r²SCAN+rVV10 gives the (0001) surface of NiMo2S4 in P-3m1 (no spin) a γ_surf of 0.20 J/m2. r²SCAN gives the (01-1) surface of Bi8In4Nb3ReO28 in P1 (remark: may be polar) a γ_surf of 0.70 J/m2. r²SCAN predicts that the PrRhSi₂ (131) surface in Cmcm has a γ_surf of 1.40 J/m2. r²SCAN gives the CePtBi (100) surface in F-43m a γ_surf of 0.91 J/m2. r²SCAN predicts that the (11-1) surface of ZrGe2O6 in C2/c has a γ_surf of 0.83 J/m2. r²SCAN+rVV10 predicts that the Ba₃N (11-21) surface in P6₃/mcm has a γ_surf of 0.37 J/m2. r²SCAN predicts that the (10-10) surface of La3HgO2 in P-3m1 has a γ_surf of 0.76 J/m2. r²SCAN gives the double perovskite Y₂NiRuO₆ (111) surface a γ_surf of 1.51 J/m2. r²SCAN gives the In₇Ga₂₄VN₃₂ (110) surface in P-43m a γ_surf of 1.76 J/m2. GGA-PBEsol gives the (001) surface of BaRh2Sn2 in I4/mmm a γ_surf of 0.76 J/m2. r²SCAN predicts that the ScCoGa₅ (113) surface in P4/mmm (treated as non-magnetic) has a γ_surf of 1.28 J/m2. r²SCAN+rVV10 gives the Cu₂HfSe₃ (10-1) surface in C2/m a γ_surf of 0.49 J/m2. r²SCAN predicts that the (100) surface of Rh6CuGa5 in Cmmm has a γ_surf of 1.74 J/m2. LDA predicts that the Sc₂GaTe (10-11) surface in P6₃/mmc has a γ_surf of 0.71 J/m2. r²SCAN+rVV10 predicts that the NiGa₃(NO₂)₄(NO₃)₁₆ (11-1) surface in P1 has a γ_surf of 0.22 J/m2. r²SCAN predicts that the Cr₅Si₃ (211) surface in I4/mcm has a γ_surf of 1.92 J/m2.